DFT results

| formula | space group | system | theory | remark | result |
|---|---|---|---|---|---|
| Ta<sub>4</sub>VO<sub>5</sub>(AsO<sub>4</sub>)<sub>5</sub> | P4/n | - | r2SCAN+D4 | - | V/N 12.0 Å3/atom |
| Li<sub>2</sub>ZnF<sub>4</sub> | Fd-3m | - | DFT-r2SCAN | - | V/N 10.1 Å3/atom |
| Cu<sub>2</sub>Si<sub>3</sub>O<sub>7</sub> | Cmc2<sub>1</sub> | - | r2SCAN+U+rVV10 | - | formation enthalpy -2.38 eV per atom |
| ThCr2Si2-type BaRu<sub>2</sub>As<sub>2</sub> | - | - | DFT-r2SCAN | - | magnetic moment 0.00 μ_B/atom |
| Nb<sub>3</sub>Ge<sub>5</sub>As(201) surface | C2 | - | r2SCAN+rVV10 | - | electron work function 4.39 eV |
| Ca4MgSe5 | I4/m | - | DFT-r2SCAN | - | V/N 25.0 Å3/atom |
| spinel CdSc<sub>2</sub>Se<sub>4</sub> | - | - | G0W0 with spin-orbit coupling | - | calculated bandgap 1.71 eV |
| Te4S5 | C2 | - | r2SCAN+rVV10 | - | V/N 28.1 Å3/atom |
| Bi<sub>3</sub>B<sub>4</sub>Br<sub>5</sub>(3-2-15) surface | R3 | - | r2SCAN+rVV10 | perhaps lowered by a distortion | surface energy 0.26 J/m² |
| Gd<sub>16</sub>NbSi<sub>7</sub>O<sub>40</sub> | P1 | - | DFT-r2SCAN | the magnetic order is undecided | largest local moment 6.87 μ_B; magnetization 0.01 T |
| Cs<sub>2</sub>GeSe<sub>3</sub> | C2/m | - | DFT-r2SCAN | - | V/N 38.8 Å3/atom |
| BaTeCl | Cmce | - | r2SCAN+rVV10 | - | G-modulus 14 GPa; Young's modulus 38 GPa |
| Fe<sub>4</sub>Pt<sub>3</sub>Au(110) surface | P4/mmm | - | DFT-r2SCAN | - | surface energy 2.11 J/m² |
| Ag13Cu4Te3I15 | Pmm2 | (010) surface, slab: large | DFT-r2SCAN | - | E<sub>ads</sub>(H) from r2SCAN -0.18 eV; energy of adsorption of CO (r²SCAN meta-GGA) -0.78 eV; E<sub>ads</sub>(H) − E<sub>ads</sub>(CO) (r²SCAN) 0.60 eV |
| TaCo | Pnma | - | DFT-r2SCAN | - | G-modulus 88 GPa; Young's modulus 231 GPa |
| CoGaAl<sub>2</sub>O<sub>6</sub> | Pc | - | DFT-r2SCAN | - | V/N 8.8 Å3/atom |
| CuSO<sub>4</sub> | P-1 | - | r2SCAN+U+rVV10 | - | magnetic moment 0.00 μ_B/atom |
| FeNiB<sub>2</sub> | Pmmn | - | DFT-r2SCAN | - | mass density 7.12 g/cc; energy relative to competing phases -4 meV/atom; cohesion energy 5.69 eV per atom; DOS at the Fermi level 0.21 per eV per atom |
| AgTa<sub>3</sub>V<sub>2</sub>O<sub>13</sub> | Cm | - | r2SCAN+rVV10 | - | formation enthalpy -2.67 eV per atom |
| Pd<sub>4</sub>Hg<sub>2</sub>SbTe<sub>2</sub>(0001) surface | P6<sub>3</sub>/mmc | slab: large | RPBE | - | RPBE adsorption energy of OOH 4.00 eV |
| Lu<sub>11</sub>AgTa<sub>4</sub>O<sub>28</sub> | P1 | spin-paired calculation | r2SCANh | - | V/N 12.6 Å3/atom |
| CaIr | I41/amd | - | DFT-r2SCAN | - | G-modulus 38 GPa; Young's modulus 100 GPa |
| Cu<sub>2</sub>NiAl | Pmma | - | DFT-r2SCAN | - | G-modulus 42 GPa; Young's modulus 116 GPa |
| Pr<sub>3</sub>Sm<sub>2</sub>Ge<sub>3</sub>(100) surface | P4/m | - | DFT-r2SCAN | - | surface energy 1.04 J/m² |